Task: estimate the r2SCAN+rVV10 result for the removal of one surface atom as GeI4(g) on Ge(100)-p(2×2) + 9.4 I/nm², adsorbed on the bare buckled-dimer surface (1.28 nm² cell) (remark: not checked against measurements; a rebuilt layer, which a real surface needn't reach; an upper bound).
Answer: lowest removal energy found among the sites, with any ligands supplied by the surface 1.39 eV

Q: What does rev-vdW-DF2//r2SCAN+rVV10 give for the removal of one surface atom as CH4(g) on H-passivated 4H-SiC(0001), one H on each outermost Si, after 12.2 H per nm² have been taken up (0.98 nm² cell) (remark: not checked against measurements; a rebuilt layer, which a real surface needn't reach; an upper bound; on the hexagonally stacked one of this polytype's two terraces)?
A: The lowest removal energy found among the sites, with any ligands supplied by the surface is 1.61 eV.